{"compound": "monoclinic TiSn4S8Se2", "space_group": "C2/m", "system": "sheet, 2-layer", "method": "LDA", "electron affinity [eV]": 6.2}
{"compound": "tetragonal BaAl2Sn2", "space_group": "P4/nmm", "system": "neutral barium vacancy (V_Ba), 30-atom supercell", "method": "r2SCAN", "density of states within about 0.4 eV of the Fermi level [states/eV per atom]": 0.311}
{"compound": "(001)-oriented orthorhombic Ni4Al surface", "space_group": "Imma", "system": "5.9 Å thick layer", "method": "r2SCAN", "density of states within about 0.2 eV of the Fermi level [states/eV per atom]": 0.771, "spin polarisation near the Fermi level [%]": -46.00, "largest spin moment on one atom [μB]": 0.553}
{"compound": "(100)-oriented tetragonal Ni2MnGa surface", "space_group": "I4/mmm", "system": "7.5 Å thick layer", "method": "PBEsol+DMFT", "largest lasting moment of a d shell in the paramagnet [μB]": 3.898, "largest instantaneous moment of a d shell [μB]": 3.985}
{"compound": "(100)-oriented tetragonal CaAuBi2 surface", "space_group": "I4/mmm", "system": "4.7 Å thick layer", "method": "PBEsol", "surface energy [J/m²]": 0.6}
{"compound": "(010)-oriented monoclinic TaNbNi2Al4 surface", "space_group": "Cm", "system": "9.4 Å thick layer", "method": "r2SCAN+rVV10", "density of states within about 0.2 eV of the Fermi level [states/eV per atom]": 0.681}
{"compound": "Ti5WGe2Si2", "space_group": "Cmmm", "system": "(100) surface, 5.3 Å film", "method": "HSEsol", "density of states within about 0.2 eV of the Fermi level [states/eV per atom]": 0.479}
{"compound": "γ-Nb5Si3", "system": "platinum at the silicon position (Pt_Si), 16.7% Pt-doped", "method": "HSE06", "density of states within about 0.4 eV of the Fermi level [states/eV per atom]": 0.448}
{"compound": "tetragonal Au12AgZn3", "space_group": "P4/mmm", "system": "neutral gold vacancy (V_Au) (site 2 of 5), 32-atom supercell, referenced to the pure elements", "method": "HSE06", "remark": "doubtful: it includes the strain energy of another functional's geometry", "defect formation energy [eV]": 0.5}
{"compound": "Sr2Zn3InGe4", "space_group": "P-4m2", "method": "PET-OMat-S (machine-learned potential)", "bulk modulus [GPa]": 50}
{"compound": "AlInN2", "space_group": "Cm", "method": "HSE06", "calculated band gap [eV]": 1.7, "observed": "Al0.5In0.5N (alloy, wurtzite, P63mc): optical gap = 2.56 eV (film, sputtered on sapphire, degenerate n-type 10^20-10^21 cm-3, Burstein-Moss shifted)"}
{"compound": "V-phase Sc2AlSi2", "method": "HSEsol", "calculated band gap [eV]": 0.0}
{"compound": "Ti3C2Si MAX phase", "system": "magnesium at the silicon position (Mg_Si), 1 out of 8", "method": "BEEF-vdW", "density of states within about 0.4 eV of the Fermi level [states/eV per atom]": 0.341}
{"compound": "Cu3O2F2", "space_group": "P21/c", "system": "(010) surface, 12.0 Å film", "method": "r2SCAN+D3(BJ)-ATM", "ionization potential [eV]": 5.9}
{"compound": "tetragonal PdAu4Ag3", "space_group": "I4/mmm", "method": "r2SCAN", "lattice constant a [Å]": 4.089, "lattice constant c [Å]": 16.30, "density [g/cm³]": 14.84, "mean distance to the nearest neighbour [Å]": 2.874, "shortest distance between two atoms [Å]": 2.868}
{"compound": "(010)-oriented orthorhombic Mg5Rh6Sn surface", "space_group": "Cmmm", "system": "13.1 Å thick layer", "method": "HISS", "work function [eV]": 4.3}
{"compound": "monoclinic InGaAl4As6", "space_group": "Cm", "system": "neutral arsenic vacancy (V_As) (site 1 of 6), 36-atom supercell", "method": "r2SCAN", "mean outward shift of the defect site's first shell of neighbours [Å]": -0.160, "largest shift of a host atom [Å]": 0.507}
{"compound": "monoclinic MnZn2O3", "space_group": "Cc", "system": "selenium at the oxygen position (Se_O) (site 1 of 3), 1 out of 18", "method": "HSE06", "remark": "doubtful: it includes the strain energy of another functional's geometry", "substitution energy [eV]": 2.5}
{"compound": "tetragonal TiAgAl2", "space_group": "I-4m2", "system": "neutral aluminum antisite on the silver site (Al_Ag), 36-atom supercell", "method": "r2SCAN", "mean outward shift of the defect site's first shell of neighbours [Å]": -0.012, "largest shift of a host atom [Å]": 0.047}
{"compound": "Ta5Ru", "space_group": "P4/mmm", "system": "Ag substituting for Ru, 1 in 4", "method": "MS1", "density of states within about 0.4 eV of the Fermi level [states/eV per atom]": 0.832}
{"compound": "monoclinic NbWMoSe6", "space_group": "Cm", "system": "arsenic at the selenium position (As_Se) (site 3 of 6), 1 out of 18", "method": "r2SCAN+D3(BJ)", "substitution energy [eV]": 1.6}
{"compound": "(10-11)-oriented rhombohedral Fe3Ga2 surface", "space_group": "R-3m", "system": "13.5 Å thick layer", "method": "HSE06", "density of states within about 0.2 eV of the Fermi level [states/eV per atom]": 0.249, "spin polarisation near the Fermi level [%]": -5.16, "largest spin moment on one atom [μB]": 3.184}
{"compound": "(100)-oriented tetragonal YTi2Ir2 surface", "space_group": "I4/mmm", "system": "6.3 Å thick layer", "method": "r2SCAN", "mean distance to the nearest neighbour [Å]": 2.567, "distance between the film's outermost nuclei [Å]": 4.174, "shortest distance between two atoms [Å]": 2.381}
{"compound": "monoclinic La2Ni3PdAu3", "space_group": "Cm", "method": "MACE-MPA-0 (machine-learned potential)", "highest zone-centre vibration of the computed cell [cm⁻¹]": 176.4}
{"compound": "NbW3Se6Te2", "space_group": "Pm", "system": "neutral Te-on-Se antisite (site 3 of 6), 24-atom cell, from the pure elements", "method": "SevenNet-0 (machine-learned potential)", "remark": "doubtful: it includes the strain energy of another functional's geometry", "defect formation energy [eV]": 0.7}
{"compound": "orthorhombic RuNiCu2Al4", "space_group": "Amm2", "system": "silicon at the aluminum position (Si_Al) (site 1 of 2), 1 out of 16", "method": "HSE06", "remark": "doubtful: it includes the strain energy of another functional's geometry", "substitution energy [eV]": 0.8}
{"compound": "Al2PSb", "space_group": "R3m", "system": "(11-20) surface, 10.3 Å film", "method": "HSE06", "calculated smallest direct gap [eV]": 1.461}
{"compound": "(010)-oriented orthorhombic La5Ga2 surface", "space_group": "Ibam", "system": "15.0 Å thick layer", "method": "HSE06", "calculated band gap [eV]": 0.0}
{"compound": "tetragonal NaCd2GaO4", "space_group": "I-42m", "system": "neutral oxygen interstitial (O_i), 40-atom supercell", "method": "GW (G0W0 from r2SCAN)", "calculated widest gap near the Fermi level [eV]": 1.645, "calculated gap between filled and empty levels [eV]": 1.645}
{"compound": "W7Cr6", "space_group": "R-3m", "system": "(10-11) surface, 8.2 Å film", "method": "r2SCAN", "mean distance to the nearest neighbour [Å]": 2.400, "distance between the film's outermost nuclei [Å]": 7.210, "shortest distance between two atoms [Å]": 1.986}
{"compound": "(001)-oriented orthorhombic VRh2 surface", "space_group": "Pnma", "system": "15.3 Å thick layer", "method": "r2SCAN", "density of states within about 0.2 eV of the Fermi level [states/eV per atom]": 0.788}
{"compound": "LaRh2Si2N", "space_group": "I4/mmm", "system": "(100) surface, 4.0 Å film", "method": "PET-OMat-S (machine-learned potential)", "surface energy [J/m²]": 1.5}